DFT results

Within r²SCAN+rVV10 with HSE06 band edges, the cubic Si (110)/orthorhombic Ca$_{3}$SiO (100) interface is found to have a ΔE$_{v}$ (Si relative to Ca$_{3}$SiO) of -0.78 eV and a ΔE$_{c}$ (Si relative to Ca$_{3}$SiO) of -0.21 eV.
the cubic Rb$_{3}$AuO (110)/monoclinic Ga$_{2}$Se$_{3}$ (010) interface was studied in r²SCAN+rVV10 with HSE06 band edges, where its ΔE$_{v}$ (Rb$_{3}$AuO relative to Ga$_{2}$Se$_{3}$) equals 1.41 eV and its ΔE$_{c}$ (Rb$_{3}$AuO relative to Ga$_{2}$Se$_{3}$) equals 0.33 eV.
P-4m2 InGaSb2(112) [zincblende (110)] on P42/nmc HfO2(100) was studied in r²SCAN+rVV10 with HSE06 band edges, where its ΔE$_{v}$ (InGaSb$_{2}$ relative to HfO$_{2}$) equals 4.04 eV and its ΔE$_{c}$ (InGaSb$_{2}$ relative to HfO$_{2}$) equals -2.15 eV.
P63/mmc K3P(10-10) on P-4m2 AlGaAs2(100) [zincblende (110)] was studied in r²SCAN+rVV10 with HSE06 band edges, where its ΔE$_{v}$ (K$_{3}$P relative to AlGaAs$_{2}$) equals 0.44 eV and its ΔE$_{c}$ (K$_{3}$P relative to AlGaAs$_{2}$) equals -0.44 eV.
the tetragonal CdSnP$_{2}$ (100)/chalcopyrite MgGeP$_{2}$ (001) interface was studied in r²SCAN+rVV10 with dielectric-dependent hybrid r²SCAN band edges (remark: not checked against measurements), where its ΔE$_{v}$ (CdSnP$_{2}$ relative to MgGeP$_{2}$) equals 0.35 eV and its ΔE$_{c}$ (CdSnP$_{2}$ relative to MgGeP$_{2}$) equals -0.63 eV.
Within r²SCAN+rVV10, P-4m2 Ga2AsP(112) [zincblende (110)] on P-4m2 AlGaAs2(100) [zincblende (110)], fit 4 (remark: not checked against measurements) is found to have a ΔE$_{v}$ (Ga$_{2}$AsP relative to AlGaAs$_{2}$) of 0.07 eV and a ΔE$_{c}$ (Ga$_{2}$AsP relative to AlGaAs$_{2}$) of 0.09 eV.
the orthorhombic Sc$_{2}$Se$_{3}$ (001)/tetragonal MgF$_{2}$ (100) interface was studied in r²SCAN+rVV10 with HSE06 band edges, where its ΔE$_{v}$ (Sc$_{2}$Se$_{3}$ relative to MgF$_{2}$) equals 6.13 eV and its ΔE$_{c}$ (Sc$_{2}$Se$_{3}$ relative to MgF$_{2}$) equals -2.25 eV.
the zircon-type TaBO$_{4}$ (100)/hexagonal Ba$_{4}$Ta$_{2}$O$_{9}$ (0001) interface was studied in r²SCAN+rVV10 with HSE06 band edges, where its ΔE$_{v}$ (TaBO$_{4}$ relative to Ba$_{4}$Ta$_{2}$O$_{9}$) equals -4.00 eV and its ΔE$_{c}$ (TaBO$_{4}$ relative to Ba$_{4}$Ta$_{2}$O$_{9}$) equals -4.31 eV.
the cubic Xe (110)/hexagonal BeO (11-20) interface was studied in r²SCAN+rVV10 with HSE06 band edges, where its ΔE$_{v}$ (Xe relative to BeO) equals 0.52 eV and its ΔE$_{c}$ (Xe relative to BeO) equals -2.10 eV.
Within HSE06 hybrid DFT, the chalcopyrite MgGeP$_{2}$ (110)/tetragonal AgGaSe$_{2}$ (110) interface (remark: not checked against measurements) is found to have a ΔE$_{v}$ (MgGeP$_{2}$ relative to AgGaSe$_{2}$) of -0.13 eV and a ΔE$_{c}$ (MgGeP$_{2}$ relative to AgGaSe$_{2}$) of 0.56 eV.
Within r²SCAN+rVV10 with HSE06 band edges, the rhombohedral Sr$_{3}$P$_{2}$O$_{8}$ (0001)/orthorhombic BaPdS$_{2}$ (110) interface is found to have a ΔE$_{v}$ (Sr$_{3}$P$_{2}$O$_{8}$ relative to BaPdS$_{2}$) of -2.54 eV and a ΔE$_{c}$ (Sr$_{3}$P$_{2}$O$_{8}$ relative to BaPdS$_{2}$) of 3.79 eV.
Within r²SCAN+rVV10 with HSE06 band edges, the chalcopyrite MgGeAs$_{2}$ (001)/tetragonal SrTiN$_{2}$ (001) interface is found to have a ΔE$_{v}$ (MgGeAs$_{2}$ relative to SrTiN$_{2}$) of 0.41 eV and a ΔE$_{c}$ (MgGeAs$_{2}$ relative to SrTiN$_{2}$) of 0.01 eV.